First-principles data

1. wurtzite AlN (P63mc), Ca on Al's site next to Zr on Al's site, charge +1, spin 1/2, about C1 symmetry, nucleus: N with 3 Al at 1.90 to 1.94 Å and 1 Ca at 2.19 Å, with the most spin: HSE06 smallest-magnitude principal value of the ¹⁴N hyperfine tensor -11.0 MHz, principal component of A(¹⁴N) with the second-largest magnitude -11.1 MHz, A(¹⁴N) principal value (largest in magnitude) 96.1 MHz, core-polarization contribution to the ¹⁴N isotropic hyperfine coupling constant -35.5 MHz